Simulation summary

formula, symmetry, system, method, result
ZrAuGe2, "P4/mmm, No. 123", -, GGA-PBEsol, electronic density of states near the Fermi level (within about 0.2 eV) 0.395 states/eV per atom; c11 141.4 GPa; c12 146.8 GPa; c13 101.5 GPa; c33 179.0 GPa; c44 45.26 GPa
Mo2Ru4AgAl, "R-3m, No. 166", fixed Mo2Ru4CuAl cell, HSE06, electronic density of states near the Fermi level (within about 0.2 eV) 0.144 states/eV per atom